Simulation summary

At the DFT (r2SCAN) level, diffusion of interstitial ruthenium in wolfram in Pm-3n, cubic (remark: not checked against measurements) shows a dissolution energy of Ru at the rate-limiting saddle point (reference: bulk ruthenium) of 7.55 eV.
At the DFT-LDA level, the Ca4Hf3O10 member of the Ruddlesden-Popper homologous series (SG P21/c, stress = 0, ideal RP axes a ≤ b) (remark: this method missed its lab check; the Ruddlesden-Popper cell can't hold tilts that may lower it) shows a lattice parameter a of 3.960 angstrom, a lattice parameter b of 3.960 angstrom, a c of 27.472 angstrom and a V per formula unit of 215.26 Å^3.
According to DFT (PBEsol), the band of the bend of SiH bonded to Cl and two Si (the lower in wavenumber of 2 such; one mode per cell) at the reacting site before the step Cl* + H* → HCl(g) (with both atoms from the first of two neighbouring top atoms that aren't dimerised (SiH-Cl and GeH-H); each site atom also has an outer H) on Si (001) (2×1 phase, H-capped elsewhere) (slab model with a cell area of 2.4 nm²) has an ω_harm of 611 cm-1.
At the ωB97M-V//ωB97X-D3(BJ) level, the gas-phase dissociative electron attachment e⁻ + SnMeEt → SnEt + CH3⁻ (remark: not checked against measurements) shows a minimum energy thermochemically required for the reaction at 0 K of 2.33 eV.
According to hybrid DFT (HSE06), an O vacancy near the interface of SiO2 on Si(001) (model 2) (5.2 Å into the amorphous SiO2 from interface 1, at a site bonded to 2 Si) (remark: one site in one model; this method missed its lab check) has an A_iso(29Si) of the atom with the highest spin population, q = +1 of -984.4 MHz.
According to LAK on r2SCAN geometries, an O atom (bonded to 2 In and 1 Ga; 2.10 Å from the defect) at interstitial H (charge +1; as a hydroxyl; nearest metals In at 2.7 Å, In at 2.8 Å, In at 2.9 Å, In at 2.9 Å and In at 3.0 Å) in amorphous In-Ga-Zn oxide (In:Ga:Zn = 2:3:1) (remark: such values missed their lab check; a learned potential made the glass) has a NQCC C_Q for ¹⁷O of 4.75 MHz.
At the r2SCAN molecular dynamics level, the silicon recoil atom in trisilicon tetranitride (182-atom β-Si3N4-type supercell at 0 K, struck atom bound to 4 N atoms and driven away from one of them, roughly 3° off that bond's line, 68° off the direction of a bonded atom and 87° off the c direction, along a line passing 1.4 Å from the N atom 4.8 Å further on) shows a greatest distance of the primary recoil atom from its original site for an initial kinetic energy of 35.7 eV of 4.70 angstrom, a greatest distance of the primary recoil atom from its original site for an initial kinetic energy of 39.1 eV of 6.02 angstrom and a greatest distance of the primary recoil atom from its original site for an initial kinetic energy of 42.8 eV of 6.06 angstrom.
At the LDA on r2SCAN+rVV10 geometries level, a free-standing (001) film of 6 cation layers cut from polar orthorhombic (Pca21) ZrO2 (polar axis c, 1×2 cell, with 1 × (OH⁻ added on the positive face and H⁺ added on the negative face) per 53 Å² cell) (remark: not checked against measurements; includes the effect of the field from its faces' net charge; rough, as the bare film leaves this phase) shows a H2O uptake energy of the bare film, normalised to the number of charge pairs placed on its faces (negative if favourable) of -2.440 eV.
According to RPBE//rev-vdW-DF2, the zirconium disilicide(021) surface in Cmcm, orthorhombic (outer planes as cut: Si/Si/Zr/Zr at depths of 0.0/0.4/1.0/1.3 Å, axes: 3.7 × 14.8 × 3.7 Å) (remark: not checked against measurements) has a specific surface energy of 1.2 J m⁻².
At the transition-state theory on optB88-vdW//r2SCAN+rVV10 level, tetrakis(dimethylamido)hafnium adsorbed on a full inhibitor layer of 1-octanethiol (bound by OctSH → C8H17S* + ½ H2; 6.1 per nm²) on bare Cu(111) surface (lateral cell area 1.48 nm², under 10 Pa of gas) (remark: not checked against measurements; with estimated vibrations) shows a log₁₀ of the equilibrium fractional surface coverage of the undissociated molecule at 250 °C, reactions excluded of -9.1.
At the LC-ωPBE-D3(BJ)/SMD//B3LYP-D4 level, aqueous Ge-Si scission with F⁻ as the etching species (Ge(SiH3)2(OH)-SiH3 cluster for SiGe) (3 extra explicit H2O, [etchant] = 1 M, associative pathway) (remark: this method missed its lab check; ωB97M-V's barriers for Ge and SiGe are far above those from measured etch rates) shows a ΔG‡(25 °C, largest rise from reactants or any earlier minimum) of 160.3 kJ mol⁻¹ and a log₁₀(k_TST/s⁻¹) per bond (25 °C, [etchant] = 1 M) of -15.3.
According to ωB97M-V/SMD//B3LYP-D4, the transition state in the aqueous cleavage of the P-O bond of PO(OH)2-OSi(OH)3 (a cluster model of phosphosilicate glass) by OH⁻ (3 further explicit waters, etchant at 1 mol/L, direct path with no adduct; at this point: P-O forms, P-O breaks and H transfer) has a Wiberg index of the scissile P–O bond to the leaving group of 0.12, an IAO atomic charge at the P centre of 2.16 e, an IAO charge q(O) of the leaving atom of -0.91 e and a Wiberg bond index (WBI) for the incipient P–O bond of 0.07.
According to LAK on r2SCAN geometries, an In atom (with a share of the trapped electrons; neighbours O at 2.21, 2.26, 2.39, 2.40 and 2.40 Å; nearest metal Ga at 3.07 Å; 1.78 Å from the defect) at an O vacancy (charge 0; the missing O was bonded to 3 In and 1 Zn; nearest metals Zn at 1.7 Å, In at 1.8 Å, In at 2.6 Å, In at 3.1 Å and In at 3.3 Å) in InGaZnO4 (amorphous, quench rate = 3 K/ps) (remark: such values missed their lab check, which had only other elements; a learned potential made the glass) has a quadrupole coupling constant C_Q of ¹¹⁵In of -222 MHz and a quadrupole asymmetry parameter η of 0.44.
At the a mean-field microkinetic model on r2SCAN+rVV10//rev-vdW-DF2 (worse than guessing on published processes) level, thermal ALD of Mo on Mo(321) from MoO2I2, then Si2H6 (doses: 10 Pa for 2 s then 100 Pa for 10 s, with 5 s purges) (remark: this model missed its lab check; every site acts as a step edge in the model; some by-products' volatility is assumed; saturation is unsure, as dense layers rebuild the surface; no growth of Mo, with solid SiO2 favoured; that may be false, as this functional puts deposition too far uphill; the precursor alone deposits more if its residues can form a compound) shows a net growth per cycle (GPC) of Mo at 300 °C of 0.00 atoms/nm².
At the r2SCAN with HSE06 band edges level, a zirconium atom occupying a tantalum lattice site (ZrTa) in B-tantalum(V) oxide (dopant-favourable growth limit, (Δμ_Zr, Δμ_Ta) = (-9.04, -8.07) eV with respect to the elements) (remark: not checked against measurements) shows a ΔEf(q = +1) with the Fermi energy at the VBM of 1.45 eV, a ΔEf(q = -1) with the Fermi energy at the VBM of 3.07 eV and a midgap formation energy of 0.70 eV.
At the transition-state theory on r2SCAN+rVV10 level, the reaction O-H* + Si2H6 → O-SiH2(SiH3)* + H2 on amorphous SiO2 with 4.1 OH per nm² (1.45 nm² cell, gas at 10 Pa) (remark: this method missed its lab check on sticking probabilities; one patch of a glass that a learned potential made; the slab has a lower form) shows a log10 of the net rate per site in s⁻¹ at 150 °C, for this reaction in the absence of competing ones of -11.9, a log10 of the net rate per site in s⁻¹ at 250 °C, for this reaction in the absence of competing ones of -9.7, a log10 of the net rate per site in s⁻¹ at 350 °C, for this reaction in the absence of competing ones of -8.2 and a log10 of the net rate per site in s⁻¹ at 450 °C, for this reaction in the absence of competing ones of -7.1.
At the a collision-limit estimate on ωB97M-V//PBE0-D3(BJ) level, the gas-phase reaction CF3I → CF3 + I (remark: not checked against measurements) shows a log10 of an upper bound on the high-pressure rate constant in s⁻¹ at 200 °C of -7.1, a log10 of an upper bound on the high-pressure rate constant in s⁻¹ at 300 °C of -2.9 and a log10 of an upper bound on the high-pressure rate constant in s⁻¹ at 400 °C of 0.0.
According to r2SCAN+rVV10, the etch step *NbCl2 + *Cl → NbCl3(g) (the Nb is an adatom, and takes Cl from the terrace) on Nb(110) with 3.3 Cl per nm² on its terrace (1.23 nm² cell) (remark: not checked against measurements) has a barrier height of 0.63 eV and a reverse reaction barrier with the products still adsorbed of 0.09 eV.
According to PBE0-D3(BJ), the gas-phase reaction WCl5 → WCl4 + Cl (remark: spin-orbit coupling is treated only roughly) has a ΔHr(T = 298 K) of 268.2 kJ mol⁻¹ and a reaction entropy change, ΔSr, at 298 K and 1 bar of 137 J/(mol K).
At the r2SCAN + T-matrix and Boltzmann transport level, La on Ge's site in zinc-blende GeSi in F-43m (ordered model, charge -1, La relaxed off the site, like an interstitial beside a vacancy, no free-carrier scattering, 1e20 defects/cm³) (remark: this method missed its lab check on dopants that give free carriers; the real, disordered material conducts heat much less well; rough, as an atom is too loosely held to be harmonic) shows a mean phonon-defect scattering rate τ⁻¹ at 0.5 THz from the force-constant perturbation VK alone of 0.20 ns⁻¹, a mean phonon-defect scattering rate τ⁻¹ at 1 THz from the force-constant perturbation VK alone of 11 ns⁻¹, a mean phonon-defect scattering rate τ⁻¹ at 1.5 THz from the force-constant perturbation VK alone of 71 ns⁻¹, a mean phonon-defect scattering rate τ⁻¹ at 2 THz from the force-constant perturbation VK alone of 180 ns⁻¹, a mean phonon-defect scattering rate τ⁻¹ at 3 THz from the force-constant perturbation VK alone of 160 ns⁻¹ and a mean phonon-defect scattering rate τ⁻¹ at 4 THz from the force-constant perturbation VK alone of 140 ns⁻¹.
According to DFT (r2SCAN), HfMo2 in Fd-3m (r2SCAN structure) has an average Fermi velocity of 6.54 ×10⁵ m/s.
At the RPBE//rev-vdW-DF2 level, the reaction Mo(NH3)Br* → Mo(NH2)Br* + H* on Mo/N-terminated β-Mo2N(001) (remark: this method puts whole depositions too far uphill; the program warned about an electronic state) shows a reaction energy for separately adsorbed reactants and products of -0.74 eV.
At the optB86b-vdW level, a PtS2 monolayer on a polar α-In2Se3 monolayer (2×2 on √3×√3 cells, rotated by 30°, the polar layer strained to fit, as the polar layer's dipole switches from away from PtS2 to toward it) (remark: not checked against measurements) shows a ΔE of 0.83 meV/Å^2, a change in the vacuum electrostatic potential offset V_top − V_bottom of 2.215 V and an average ESP shift at PtS2 sites relative to polar-layer sites of 1.072 V.
At the DFT (r2SCAN) level, the (110) surface of PtAl2 in Fm-3m (fluorite-type structure, 16.7 Å slab, relaxed in the 1×1 cell, cut between atomic planes 2.09 Å apart, with Pt and Al outermost on both sides, for the Al atom 0.01 Å below the outermost atom) shows an outward relaxation relative to the bulk-terminated position of -0.08 angstrom, an in-plane displacement from the bulk position of 0.08 angstrom, a q_Bader of 1.59 e and a closest Al-Pt contact of 2.5 angstrom.